compound  space group  case  theory  average volume per atom [Å3/atom]
USSe  Pnma  +1.5% strain applied along the [100] axis  rVV10  22.9
Cd2Be4Se3S3  P1  -  DFT (r2SCAN)  18.9
Fe7Ni  Cmmm  (001)-plane biaxial strain: +2.4%  EAM (force field)  11.9
LaYAl2O6  R32  -  SCAN  10.5
Ni2AuIn  P4/mmm  +1.5% biaxial strain in the (100) plane  DFT (r2SCAN)  14.6
Ta2Cr3Ru  R-3m  -  DFT-PBEsol  13.8
Sr2Cu2Al  R-3m  (0001)-plane biaxial strain: +2.4%  r2SCAN+SOC  30.7
Na3Ba3P2Bi  P-62m  at p = 3 GPa  DFT (r2SCAN)  28.5
MgTaCu4  F-43m  -  DFT-PBEsol  13.5
PtLi7  Fm-3m  -  DFT-PBEsol  15.2
Ti3Mo2Al  P4/mmm  -  r2SCAN+SOC  16.0
double perovskite strontium aluminum niobate  -  -  revTPSS  12.1